Task: estimate the PBEsol result for the band of the bend of CH bonded to two C and Ru (the 5th highest in wavenumber of 6 such; 2 modes per cell) at the reacting site before the step O-Ru(C5H5)(CO)2* + H2O → O-Ru(OH)(CO)2* + CpH (earlier: RuCpEt(CO)2 binds at O-H and loses Et as C2H6) on α-cristobalite SiO₂(101) slab bearing 4.9 single silanols (≡Si-OH) per square nanometer of surface (in-plane cell area of 1.6 nm²) (remark: not checked against measurements).
Answer: absolute IR intensity A per cell (E-field perpendicular to the surface) 0.7 km/mol